Formula  Space group  System  Theory  Remark  Work function [eV]
NbWS2Te2  Cm  sheet, 2 layers  rev-vdW-DF2  doubtful  5.0
Ga4Te2SeS  -  Ge substituting for Ga (next to 1 Ga, 1 S and 2 Te) in a sheet, 12.5% Ge  rSCAN  -  3.9
Sb2InP3  P-6m2  (11-20) slab, 7.0 Å film  DFT-PBE  -  4.5
NiAl2  Immm  (001) slab, 4.0 Å film  DFT (r2SCAN)  -  4.2
FeCoB2  Amm2  (010) slab, 4.3 Å film  DFT-PBE  -  4.7
SrGa2H2  P-3m1  (11-20) surface, 8.9 Å film  DFT-PBE  -  3.6
NbMoS4  C2/m  sheet, 2 layers  DFT (LDA)  -  6.3
CoPtAl2  Pmc21  (010) surface, 10.3 Å film  DFT (LDA)  -  5.1